First-principles data

compound  space group  method  result
rhombohedral GeP  R3m, rhombohedral  r2SCAN+rVV10  color coordinate L* 67; a* (CIELAB colour) 0.00; yellowness (b*) -5; CIE 1976 a,b chroma 5
tetragonal Mn2Rh4GaAl  P4/mmm, tetragonal  DFT-r2SCAN  volume per atom 13.6 Å^3/atom
orthorhombic Bi2MoO6  Pbca, orthorhombic  r2SCAN shifted to the HSE06 gap  calculated onset–gap separation (E_onset − E_gap) 0.24 eV; photon energy at which the direct absorption coefficient reaches 10 μm⁻¹ 2.95 eV; direct optical absorption coefficient α at λ = 589 nm 4.5 per μm; ideal solar conversion efficiency of a 0.5 micron thick PV cell without phonon-assisted absorption 21.7 %
Y3Au4Ga7  C2/m  DFT-r2SCAN  ρλ along the worst axis 36.8 ×10⁻¹⁶ Ω m²
rhombohedral Sr2Mg16Zn  R3m, rhombohedral  DFT-r2SCAN  average Bader charge of Sr 1.28 e; average Bader charge of Zn -1.60 e
ZrTaV2Ge2  P4mm  DFT-r2SCAN  interband ε_2 at 0.5 eV 56; interband ε_2 at 0.75 eV 54; interband ε_2 at 1 eV 34; interband ε_2 at 1.25 eV 31; interband ε_2 at 1.5 eV 27; interband ε_2 at 2 eV 24
trigonal Sr6N3BrF2  P-3m1, trigonal  r2SCAN shifted to the HSE06 gap  n_∞ 2.08; clamped-ion dielectric permittivity ε(∞) 4.34; refractive index at 589 nm 2.22; birefringence in the long-wavelength limit 0.024; refractive-index anisotropy at 589 nm 0.013; photon energy at which the direct absorption coefficient reaches 1 μm⁻¹ 2.77 eV
Ti3Zn3O  Fd-3m  DFT-r2SCAN  volume-specific absorption cross-section σ_abs/V of a small sphere in H₂O (400–700 nm) 14 μm²/μm³; volume-specific absorption cross-section σ_abs/V of a small sphere in H₂O (700–1350 nm) 5.8 μm²/μm³
monoclinic Ca2Pt2GaSn3  Cm, monoclinic  DFT-r2SCAN  C44 63.6 GPa; C55 32.5 GPa; C66 33.4 GPa; C15 -3.6 GPa; C25 0.4 GPa; C35 -1.3 GPa
monoclinic MnNi4Cu  P21/m, monoclinic  DFT-r2SCAN  volume per atom 11.1 Å^3/atom
hexagonal Ni5P4  P63mc, hexagonal  DFT-r2SCAN  plasma frequency 2.47 eV; RMS Fermi velocity 3.14 ×10⁵ m/s; product of electrical resistivity ρ and carrier mean free path λ 26.5 ×10⁻¹⁶ Ω m²; ω_p,min 2.22 eV; maximum Drude plasma frequency 2.90 eV; ρλ product along the best axis 19.8 ×10⁻¹⁶ Ω m²
orthorhombic Mg8Au2In3  Cmmm, orthorhombic  DFT-r2SCAN  DOS(E_F) 0.35 per eV per atom
RbIn2UBr6  R3  r2SCAN+U  calculated band-gap energy 2.37 eV
orthorhombic Cs2PbCl3F  Immm, orthorhombic  r2SCAN+rVV10  hole effective mass along b 0.23 m_0; hole effective mass along [100] 0.41 m_0
rhombohedral Sc3Mg2  R-3m, rhombohedral  DFT-r2SCAN  formation enthalpy 0.02 eV atom⁻¹
tetragonal Ti2MnPt2CuGa2  P-4m2, tetragonal  DFT-r2SCAN  ρλ along the worst axis 31.9 ×10⁻¹⁶ Ω m²